First-principles data

Formula; System; Theory; Remark; Total energy relative to the AbbA BccB-stacked bilayer [meV per unit cell]; d_int (distance between the layers' facing atomic planes) [Å]; Electrostatic potential step Δφ across the slab (vacuum above minus below) [mV]
bilayer of GaSe-type GaInS2 (S-Ga-In-S from the bottom) on GaSe midway between AbbA BccB and AbbA CaaC stacking; sites labeled bottom to top, uppercase for anions and lowercase for cations, strained to the same lattice parameter; r2SCAN+rVV10; not checked against measurements; 15.44; 3.342; -388.1